DFT results

r²SCAN+rVV10 gives Cu₄S₃Te (Pmn2₁) a formation energy of -0.2 eV per atom.

r²SCANh gives AlCdSbTe (R3m) (ISPIN = 1) a density of 4.91 g/cm³.

r2SCAN meta-GGA predicts that a (3 1 0) slab of niobium osmium boride NbOsB (Pbam) has a work function of 4.3 eV.

r2SCAN meta-GGA gives the sodium barium silicide Na₃Ba₂Si₂ (C2/m) (remark: the magnetic order is undecided) a largest atomic moment of 0.02 μB, a magnetisation of 0.01 T and a size of the spin polarisation at Fermi level of 7 %.

HSE06 hybrid DFT predicts that Cu₂MnS₄Si (I4̄) has a calculated band gap of 2.8 eV.

r²SCAN+rVV10 predicts that Mg₄ZnIn₃ intermetallic (P4/mmm) has a shear modulus of 21 GPa and a Young's modulus of 56 GPa.

Boltzmann transport at a constant relaxation time (r²SCAN's bands fitted to HSE06's, with spin-orbit coupling) gives stannite Cu2CdSiTe4 (I-42m) (temperature: 600, bands: hse06, doping: 19) a Seebeck coefficient with 10¹⁹ electrons per cm³ at 600 K from the bands alone of -287 μV/K, a conductivity mass with 10¹⁹ electrons per cm³ at 600 K of 0.25 mₑ, a complexity factor with 10¹⁹ electrons per cm³ at 600 K of 2.5, a peak power factor with electrons at 600 K for 10 fs of 14.8 μW/(cm K²), a peak power factor with electrons at 600 K for 10 fs along the best axis of 16.9 μW/(cm K²) and a ratio of the best axis's peak power factor with electrons at 600 K to the worst axis's at that doping of 1.6.

r²SCAN+rVV10 predicts that Th4Si3S (I4/mmm) has a formation energy of -1.1 eV per atom.

Boltzmann equation in r²SCAN predicts that the calcium hafnium nitride CaHfN₂ (R3̄m) has a share of the lattice thermal conductivity that is tunnelling between modes at 300 K by the Boltzmann equation in r2SCAN of 1.44 %, a ratio of the best direction's lattice thermal conductivity to the worst's at 300 K by the Boltzmann equation in r2SCAN of 1.64, a lattice thermal conductivity in its worst direction at 300 K by the Boltzmann equation in r2SCAN of 10.29 W/(m K), a mean width of the phonons, as a share of their frequency, at 300 K by the Boltzmann equation in r2SCAN of 2.16 % and a mean lattice thermal conductivity at 300 K by the Boltzmann equation in r2SCAN of 14.65 W/(m K).

Boltzmann equation in r²SCAN gives CuLaOSe (P4/nmm) a mean width of the phonons, as a share of their frequency, at 300 K by the Boltzmann equation in r2SCAN of 19.21 %.

r²SCAN+rVV10 gives Cs2SnTe5 (I4/mcm) a formation energy of -0.7 eV per atom.

r2SCAN meta-GGA gives the holmium platinum oxide Ho₂Pt₂O₇ (Fd3̄m) a shear modulus of 106 GPa and a Young's modulus of 275 GPa.